First-principles data

Crystal; Space group; Theory; Maximum polar-mode LO frequency ω_LO [cm⁻¹]; experiment
huntite-type TbFe3B4O12; -; r²SCAN+U and HSE06; 1427; -
MgHg2S3 (magnesium mercury sulfide); Cmc21; r²SCAN and r²SCAN+rVV10; 379; -
Mo4GaTe4Se4; F-43m; r²SCAN and PBEsol+U; 323; -
CaMgS2 (calcium magnesium sulfide); R-3m; r2SCAN meta-GGA; 379; -
MgTe (magnesium telluride); R-3m; r²SCAN and r²SCAN+rVV10; 298; MgTe (phase not stated): zone-centre LO phonon 292 cm⁻¹ (300 K, Raman spectroscopy)
MgHgCd2Se4 (magnesium mercury cadmium selenide); I-42m; r²SCAN and r²SCAN+rVV10; 302; -
GaCdAsS; R3m; r2SCAN meta-GGA; 355; -
YSnF7 (yttrium tin fluoride); P21; r2SCAN meta-GGA; 646; -
rock-salt MgS; Fm-3m; r2SCAN meta-GGA; 407; zone-centre LO phonon 430 cm⁻¹ (NaCl type)
Ba2ZnTe2F2; P-4m2; r²SCAN and r²SCAN+rVV10; 331; -
CaLaO4B; Pnma; r2SCAN meta-GGA; 1323; -
Mg14MnFeO16 (magnesium manganese iron oxide); Pmmm; r²SCAN+U and HSE06; 707; -
CaPdF6 (calcium palladium fluoride); P-31c; r2SCAN meta-GGA; 663; -
ZnNi2F6 (zinc nickel fluoride); P42/mnm; r²SCAN+U and HSE06; 540; -
ZnGeO3; Amm2; r2SCAN meta-GGA; 892; -
TlBF4; Pnma; r2SCAN meta-GGA; 1152; -